{"formula": "tetragonal ScNbNi4Al2", "sg": "#123", "xc": "r²SCAN", "plasma frequency [eV]": 3.94, "rms Fermi velocity ⟨v_F²⟩^(1/2) [×10⁵ m/s]": 3.44, "product of resistivity and mean free path [×10⁻¹⁶ Ω m²]": 11.5, "lowest Drude plasma frequency [eV]": 3.88, "ωp,max [eV]": 4.04, "product of resistivity and electron mean free path along the most favourable axis [×10⁻¹⁶ Ω m²]": 10.7}